DFT results

- Zr$_5$W [No. 2]: SG4 mean density of states in a window of roughly ±0.4 eV centred on E$_F$ 1.365 states/eV per atom
- La6SbTe3S2 [C2/m]: r2SCAN+D4 mean density of states in a window of roughly ±0.4 eV centred on E$_F$ 0.514 states/eV per atom
- TiIrCoAl [F-43m], Cu substituting for Ir, 1 in 8: BEEF-vdW mean density of states in a window of roughly ±0.4 eV centred on E$_F$ 0.478 states/eV per atom, net magnetic moment of the simulation cell (spin only) 6.069 μB, maximum local spin moment 1.024 μB
- LaCoNi [P-6m2], neutral Co interstitial, 24-atom cell: DFT-PBEsol (remark: doubtful: the average over energy may be far from the value at the Fermi level itself, and can even change the other way) mean density of states in a window of roughly ±0.4 eV centred on E$_F$ 1.281 states/eV per atom
- Ru$_6$NiAl$_7$ [No. 148], Si-on-Al substitution (Si$_{Al}$) (next to 1 Ni and 7 Ru), 1 in 14: DFT-r2SCAN mean density of states in a window of roughly ±0.4 eV centred on E$_F$ 0.594 states/eV per atom
- Fe$_3$Co$_4$Ni$_5$ [No. 115], neutral Fe monovacancy (V$_{Fe}$) (next to 6 Co and 6 Ni), 48-atom cell: DFT-r2SCAN mean density of states in a window of roughly ±0.4 eV centred on E$_F$ 0.689 states/eV per atom, spin polarization P close to the Fermi level -62.68 %, net magnetic moment of the simulation cell (spin only) 72.98 μB, maximum local spin moment 2.991 μB
- BaO$_2$F [No. 160], neutral F monovacancy (V$_{F}$), 32-atom cell: DFT-PBEsol mean density of states in a window of roughly ±0.4 eV centred on E$_F$ 0.740 states/eV per atom
- Ti$_2$In$_5$ [No. 127]: r2SCAN+SOC mean density of states in a window of roughly ±0.4 eV centred on E$_F$ 0.631 states/eV per atom
- SrY$_3$In$_2$ [No. 26]: DFT-PBEsol mean density of states in a window of roughly ±0.4 eV centred on E$_F$ 0.895 states/eV per atom, G$_{VRH}$ 25.65 GPa, E$_{VRH}$ 64.72 GPa, Poisson's ratio (Hill) 0.262, polycrystalline longitudinal sound velocity 3.767 km/s, transverse sound velocity v$_t$ of the polycrystalline aggregate 2.140 km/s
- WAl$_{12}$ [No. 204], vanadium-on-W substitution, 1 in 4: optB88-vdW (remark: doubtful) mean density of states in a window of roughly ±0.4 eV centred on E$_F$ 0.371 states/eV per atom
- Ti$_5$NbC$_2$N$_4$ [No. 156]: DFT-HSE06 mean density of states in a window of roughly ±0.4 eV centred on E$_F$ 0.264 states/eV per atom
- D022 TaAl$_3$: AM05 mean density of states in a window of roughly ±0.4 eV centred on E$_F$ 0.194 states/eV per atom
- Pd$_4$Ag$_5$ [No. 139], Mg-on-Ag substitution (Mg$_{Ag}$) (next to 6 Ag and 6 Pd), 1 in 15: N12 (remark: doubtful) mean density of states in a window of roughly ±0.4 eV centred on E$_F$ 0.443 states/eV per atom
- AgCu$_6$Ge [No. 38]: BEEF-vdW mean density of states in a window of roughly ±0.4 eV centred on E$_F$ 0.273 states/eV per atom
- Rh3CoGa4 [P4/mmm], neutral Rh vacancy (14-fold site), 32-atom cell: DFT-r2SCAN mean density of states in a window of roughly ±0.4 eV centred on E$_F$ 0.323 states/eV per atom, spin polarization P close to the Fermi level 15.50 %, maximum local spin moment 1.097 μB
- Zr$_5$Ga$_4$ [No. 193]: DFT-HSE06 mean density of states in a window of roughly ±0.4 eV centred on E$_F$ 0.692 states/eV per atom
- Nb8RuAl3C4 [Imm2], Ta substituting for Nb (site 3 of 4), 12.5% Ta: rSCAN mean density of states in a window of roughly ±0.4 eV centred on E$_F$ 0.393 states/eV per atom
- Mn$_4$LiCo$_7$Si$_4$ [No. 71], close pair: HSEsol mean density of states in a window of roughly ±0.4 eV centred on E$_F$ 0.229 states/eV per atom, spin polarization P close to the Fermi level 28.76 %, net magnetic moment of the simulation cell (spin only) 42.27 μB, maximum local spin moment 3.640 μB
- TaPt$_{12}$Al$_3$ [No. 123]: DFT-PBEsol mean density of states in a window of roughly ±0.4 eV centred on E$_F$ 0.438 states/eV per atom
- NbMoAlC [No. 186]: mBEEF mean density of states in a window of roughly ±0.4 eV centred on E$_F$ 0.442 states/eV per atom
- BaAu$_2$AlSn [No. 129], neutral Sn-on-Au antisite (Sn$_{Au}$) (9-fold site), 30-atom cell: r2SCAN+SOC (remark: doubtful: a label or description may not fit the structure that was computed) mean density of states in a window of roughly ±0.4 eV centred on E$_F$ 0.459 states/eV per atom
- Cu2GeS3 [Imm2], Br substituting for S (next to 2 Cu and 2 Ge), 1 in 15: DFT-PBEsol mean density of states in a window of roughly ±0.4 eV centred on E$_F$ 0.168 states/eV per atom
- ScPdGa$_4$ [No. 11], Hg-on-Ga substitution (Hg$_{Ga}$) (10-fold site), 1 in 16: DFT-HSE06 mean density of states in a window of roughly ±0.4 eV centred on E$_F$ 0.245 states/eV per atom
- AuGa$_2$Se$_4$ [No. 111]: DFT-PBEsol mean density of states in a window of roughly ±0.4 eV centred on E$_F$ 0.431 states/eV per atom